Computed values

formula; space group; case; theory; remark; result; observed
orthorhombic Bi2HgSe2Cl4; No. 58; -; DFT (PBEsol); -; total magnetic moment per atom 0.00 μB per atom; -
Nb2Sb3S5; P-6m2; -; vdW-DF-cx; -; total magnetic moment per atom 0.00 μB per atom; -
orthorhombic RbGe3As3; No. 62; -; r²SCAN+rVV10; without LO-TO splitting; highest Γ-point phonon frequency 295 cm-1; -
orthorhombic Rb3TaO4 (rubidium tantalum oxide); No. 59; -; DFT (r2SCAN); -; theoretical smallest valence-to-conduction band separation at the same k-point 4.09 eV; -
zinc-blende GaSb; F-43m; -; DFT (r2SCAN); -; "ε∞ 15.63; lowest optical phonon frequency ω_opt(Γ) 223 cm-1; maximum phonon frequency ω_max at Γ (with NAC) 232 cm-1; 1/ε∞ − 1/ε_0 0.0044"; electronic permittivity = 14.44 (zincblende, 4 K, infrared reflectivity)
NaTlSe2; I-42d; -; DFT (r2SCAN); -; "theoretical density 5.00 g/cm3; energy relative to competing phases 8 meV atom⁻¹; E_coh per atom 2.74 eV per atom"; -
orthorhombic Cs3BO3; No. 55; -; DFT (r2SCAN); -; "theoretical density 4.77 g/cm3; energy relative to competing phases 6 meV atom⁻¹; E_coh per atom 4.44 eV per atom"; -
cubic Pd2AlSi (palladium aluminum silicide); No. 225; -; DFT (PBEsol); -; "electron-phonon-coupling-weighted log-average phonon energy 11.0 meV; London penetration depth λL in the clean limit 39 nm; ξ_clean 217 nm; relative spread of the superconducting gap Δk across the Fermi surface 43 %; λep⟨(ħω)²⟩ 169 meV²"; -
NbNi4Ga4; P63/mmc; -; DFT (r2SCAN); -; total magnetic moment per atom 0.00 μB per atom; -
tetragonal KGaTe2 (potassium gallium telluride); No. 122; -; hybrid DFT (HSE06); -; theoretical smallest valence-to-conduction band separation at the same k-point 2.13 eV; -
TlCuMnSe2; I-4m2; -; DFT (r2SCAN); -; E_f -0.60 eV per atom; -
orthorhombic YSI; No. 59; -; r²SCAN+rVV10, averaged at 300 K; -; ⟨mh*⟩ 1.02 m_0; -
Cs2Au; I4/mcm; -; DFT (r2SCAN); -; E_f -0.21 eV per atom; -
rhombohedral Li-Sr-Pt-Al compound Li7Sr4Pt4Al8; No. 166; -; DFT (r2SCAN); -; atomic volume 21.7 Å^3/atom; -
cubic MgRh2Ge (magnesium rhodium germanide); No. 225; -; a learned potential, quasi-harmonic to first order, on a structure that the potential relaxed and DFT didn't; -; MLIP-predicted c-axis CTE at 300 K 11.1 ×10⁻⁶ K⁻¹; -
orthorhombic Ba2MgF6 (barium magnesium fluoride); No. 64; -; DFT (r2SCAN); -; E_f -4.07 eV per atom; -
Pd4In3Ga; Im-3m; wavelength: 633, thickness: 10; DFT (PBEsol); -; "CIE b* 11; C* 11; solar absorptivity of a planar surface 32 %; luminous transmittance in daylight (10 nm film) 44 %; spectral width of the hyperbolic region 0.00 eV; polarization contrast in reflectance at 633 nm 0 points"; -
Ba2AgTeO6; I4/m; -; DFT (r2SCAN); -; atomic volume 14.8 Å^3/atom; -
trigonal Ba-Pt-Ga compound Ba4PtGa2; No. 164; -; PBEsol with the coupling to phonons; -; Sommerfeld constant γ 8.57 mJ/(mol K²); -
orthorhombic ZnCl2 (zinc chloride); No. 33; -; rev-vdW-DF2; -; total magnetic moment per atom 0.00 μB per atom; -
tetragonal Au-In-Ga compound AuIn2Ga2; No. 139; -; the learned potential PET-MAD, at its own relaxed structure and not DFT's; -; "volume after relaxation with a machine learning potential 21.79 Å^3/atom; E_f (MLIP energies, MLIP-relaxed geometries) 0.044 eV per atom; MLIP energy above competing phases (MLIP-relaxed structures) 217 meV atom⁻¹"; -
YBC; C2/m; -; DFT (r2SCAN); -; atomic volume 14.1 Å^3/atom; -
tetragonal ZrO2 (zirconium oxide); No. 113; -; DFT (r2SCAN); -; "theoretical density 6.15 g/cm3; energy relative to competing phases 70 meV atom⁻¹; E_coh per atom 7.46 eV per atom"; ZrO2 (phase not stated): density = 6.1 g/cm³ (ceramic, hot isostatically pressed), cohesive energy = 7.7 eV per atom (heat of atomization, solid oxide)
rhombohedral InGaS3 (indium gallium sulfide); No. 160; -; optB86b-vdW; -; E_f -0.65 eV per atom; -